DFT results

GGA-PBEsol run on AuInSb2 [P-4m2] finished: average DOS within approximately ±0.2 eV of the Fermi level = 0.483 states/eV per atom, elastic modulus C11 = 84.78 GPa, elastic modulus C12 = 39.23 GPa, elastic modulus C13 = 46.05 GPa, elastic modulus C33 = 48.60 GPa, elastic modulus C44 = -1.75 GPa
ωB97X run on Sr2SbAsH2 [Pm] finished: calculated band gap E_g = 4.91 eV
PET-MAD-S 1.6 (machine-learned potential) run on ordered Ta0.5Nb0.5Al2 [F-43m] finished: lowest q = 0 optical phonon frequency ν_opt (minus sign if imaginary) = 127.8 cm⁻¹
GGA-PBEsol run on ZnCa3O4 [Cmmm], -2.4% uniaxial deformation along [001] finished: mean atomic volume = 12.5 Å³/atom
r2SCAN+D3(BJ) run on SnPt2S2Se4 [C2] finished: direction-averaged hole mass m_h (harmonic mean) = 0.703 mₑ
r²SCAN run on two-layer pseudowollastonite (CaSiO3) [C2/c], +2.4% uniaxial deformation along [001] finished: total energy per atom referenced to zero strain = 2.861 meV/atom, uniaxial normal stress (compression negative) = 2.937 GPa
HISS run on SnAg2SrGe [Imm2] finished: average DOS within approximately ±0.2 eV of the Fermi level = 0.222 states/eV per atom
GGA-PBEsol run on ZrCaP2O8 [P-3m1] finished: heat of formation = -2.86 eV atom⁻¹
DSH run on Ba4As2HBr [R-3m], (0001)-plane biaxial strain: -1.5% finished: calculated band gap E_g = 2.50 eV
MACE-MPA-0 (machine-learned potential) run on Ga7P2As4Sb [R3m] finished: mean atomic volume = 23.6 Å³/atom
GGA-PBEsol run on Ni5TiSb [P4/mmm] (remark: without LO-TO splitting) finished: top zone-centre optical mode = 296 cm⁻¹
LDA+U run on K2ZrTeO6 [Fm-3m] finished: lowest q = 0 optical phonon frequency ν_opt (minus sign if imaginary) = 120.3 cm⁻¹, average ε_∞ = 4.273, zero-frequency electronic refractive index (directional average) = 2.067, n_e − n_o = 0.000